Computed values

Experimentally, MnSO4 (Cmcm) has a density of 3.46 g/cm³ (α, X-ray density, from lattice constants). r2SCAN+rVV10 predicts that MnSO4 in Cmcm has a density of 3.54 g/cm³, an energy above competing phases of -79 meV/atom and a cohesive energy of 4.76 eV/atom. r2SCAN meta-GGA gives wolframite-type ScTaO4 in P2/c a density of 6.89 g/cm³ and an energy above competing phases of -72 meV/atom. GGA-PBE predicts that Ge2 Ho1 Pt2 in P21/c, monoclinic has a density of 12.36 g/cm³ and a states at Fermi level of 0.37 per eV per atom. PBE+D3 predicts that RhO2H in Pnnm has a density of 6.85 g/cm³. In experiments on Co2SiO4 (Fd-3m), the density is 5.173 g/cm³ (γ (spinel), 296 K, X-ray diffraction). r2SCAN meta-GGA gives Co2SiO4 (cobalt orthosilicate) in Fd-3m, cubic a density of 5.18 g/cm³ and a cohesive energy of 5.53 eV/atom. When AsI3 (hexagonal, R-3) is measured, the density is 4.73 g/cm³ (298 K). r2SCAN+D4 predicts that AsI3 (arsenic triiodide) in P-3, trigonal has a density of 4.70 g/cm³. r2SCAN+rVV10 gives K1 Mn1 Te2 in I-4m2, tetragonal a density of 4.43 g/cm³, an energy above competing phases of 125 meV/atom, a cohesive energy of 3.07 eV/atom and a states at Fermi level of 0.37 per eV per atom. r2SCAN meta-GGA predicts that Ca3 Fe2 Li1 N3 in Cccm, orthorhombic has a density of 3.33 g/cm³, an energy above competing phases of 34 meV/atom and a cohesive energy of 4.23 eV/atom. GGA-PBE gives LaIrPtSnGe in P4/nmm a density of 11.31 g/cm³, an energy above competing phases of 57 meV/atom, a cohesive energy of 5.58 eV/atom and a states at Fermi level of 0.56 per eV per atom. r2SCAN+rVV10 gives Cu1 Mn1 P2 S6 in C2, monoclinic a density of 3.14 g/cm³, an energy above competing phases of 26 meV/atom and a cohesive energy of 3.78 eV/atom. Measurements on Te2Cl (Pnma) find a density of 5.08 g/cm³ (single crystal, X-ray). r2SCAN+D4 gives Te2Cl (ditellurium chloride) in P-1, triclinic (no spin) a density of 4.74 g/cm³. r2SCAN+rVV10 gives Hg1 I5 K1 Tl2 in Cmc21, orthorhombic a density of 5.64 g/cm³, an energy above competing phases of 55 meV/atom and a cohesive energy of 2.29 eV/atom. r2SCAN+U predicts that KU2O6 in P42/mmc has a density of 6.69 g/cm³ and an energy above competing phases of 37 meV/atom. r2SCAN meta-GGA gives Co2FeO4 in R-3m a density of 5.67 g/cm³, an energy above competing phases of 53 meV/atom, a cohesive energy of 5.04 eV/atom and a states at Fermi level of 0.51 per eV per atom. r2SCAN+rVV10 gives Ni1 Si6 Tc5 Y3 in F222, orthorhombic a density of 6.56 g/cm³, an energy above competing phases of 46 meV/atom, a cohesive energy of 6.04 eV/atom and a states at Fermi level of 0.80 per eV per atom. GGA-PBE predicts that Ag2 Ba1 O2 in I41/amd, tetragonal has a density of 6.64 g/cm³, an energy above competing phases of 6 meV/atom and a cohesive energy of 3.78 eV/atom. r2SCAN meta-GGA gives S2 Sc1 Te1 Tm1 in Imm2, orthorhombic a density of 4.98 g/cm³ and an energy above competing phases of 20 meV/atom. GGA-PBE predicts that Au1 La1 Te1 in F-43m, cubic has a density of 7.53 g/cm³, an energy above competing phases of 179 meV/atom and a cohesive energy of 4.25 eV/atom. r2SCAN meta-GGA predicts that βII-lithium zinc silicate has a density of 3.54 g/cm³, an energy above competing phases of -36 meV/atom and a cohesive energy of 5.08 eV/atom. r2SCAN+U gives Be2MnO3 in Cmc21 a density of 3.92 g/cm³. r2SCAN+rVV10 predicts that Cl1 I3 Pt1 in P-1, triclinic has a density of 6.16 g/cm³, an energy above competing phases of 24 meV/atom and a cohesive energy of 2.64 eV/atom. r2SCAN meta-GGA gives Co2 Ge3 S8 in I-4, tetragonal a density of 3.56 g/cm³, an energy above competing phases of 36 meV/atom and a cohesive energy of 3.85 eV/atom. r2SCAN meta-GGA gives C1 Mn3 Ni1 in Pm-3m, cubic a density of 6.63 g/cm³, an energy above competing phases of 133 meV/atom, a cohesive energy of 4.42 eV/atom and a states at Fermi level of 0.49 per eV per atom. r2SCAN meta-GGA predicts that H1 P2 Rb3 Zn1 in Cm, monoclinic has a density of 2.49 g/cm³ and a cohesive energy of 2.23 eV/atom.